Simulation summary

GGA-PBE gives ramsdellite MnO<sub>2</sub> [No. 62] ((001) biaxial strain, ε = +1.5%) a longest distance from O to its first shell of neighbours of 1.932 Å and a strain normal to the (001) plane of -2.072 %.
MACE-MPA-0 (machine-learned potential) predicts that Al4HfZrC5 [R3m] (+1.6% biaxial strain in the (0001) plane, other dimensions held) has an energy relative to the unstrained cell of 8.820 meV/atom and a mean in-plane stress, positive in tension of 6.882 GPa.